DFT results

| Compound | Symmetry | Theory | Result |
|---|---|---|---|
| tetragonal Mg2Ir5GeB2 | P4/mbm | r2SCAN meta-GGA | lowest unscreened intraband plasma energy over electric-field directions 3.20 eV; energy of the lowest plasmon mode 21.81 eV; spectral width of the hyperbolic regime 0.00 eV |
| tetragonal Ru2SiB2 | I4/mmm | r2SCAN meta-GGA | lowest unscreened intraband plasma energy over electric-field directions 2.23 eV; energy of the lowest plasmon mode 23.15 eV; spectral width of the hyperbolic regime 0.00 eV |
| hexagonal Cu2Si | P-62m | r2SCAN meta-GGA | lowest unscreened intraband plasma energy over electric-field directions 4.90 eV; energy of the lowest plasmon mode 17.81 eV |
| tetragonal Ta3Ru2 | P4/mmm | r2SCAN meta-GGA | lowest unscreened intraband plasma energy over electric-field directions 2.75 eV; energy of the lowest plasmon mode 16.36 eV; spectral width of the hyperbolic regime 0.00 eV |
| TlBa2CuO5 (Tl-1201) | - | r2SCAN meta-GGA | lowest unscreened intraband plasma energy over electric-field directions 0.79 eV; energy of the lowest plasmon mode 21.59 eV; spectral width of the hyperbolic regime 0.19 eV |
| tetragonal MgIr3Al2 | P4/mmm | r2SCAN meta-GGA | lowest unscreened intraband plasma energy over electric-field directions 5.83 eV; energy of the lowest plasmon mode 19.81 eV; spectral width of the hyperbolic regime 0.00 eV |
| hexagonal SnTaS2 | P6_3/mmc | r2SCAN meta-GGA | lowest unscreened intraband plasma energy over electric-field directions 2.40 eV; energy of the lowest plasmon mode 19.54 eV |
| monoclinic Cu5Si2S7 | Cc | r2SCAN meta-GGA | lowest unscreened intraband plasma energy over electric-field directions 1.06 eV |
| orthorhombic Mg2Ru5B4 | Pbam | r2SCAN meta-GGA | lowest unscreened intraband plasma energy over electric-field directions 2.44 eV |
| monoclinic RuSi | C2/m | r2SCAN meta-GGA | lowest unscreened intraband plasma energy over electric-field directions 4.14 eV; energy of the lowest plasmon mode 23.69 eV; spectral width of the hyperbolic regime 0.00 eV |
| orthorhombic Ta2NbWB4 | Amm2 | r2SCAN meta-GGA | lowest unscreened intraband plasma energy over electric-field directions 4.76 eV; energy of the lowest plasmon mode 23.03 eV |
| MoRhP | Pnma | r2SCAN meta-GGA | lowest unscreened intraband plasma energy over electric-field directions 1.91 eV; energy of the lowest plasmon mode 23.80 eV; spectral width of the hyperbolic regime 0.00 eV |
| trigonal Nb7S8 | P3m1 | r2SCAN meta-GGA | lowest unscreened intraband plasma energy over electric-field directions 1.50 eV |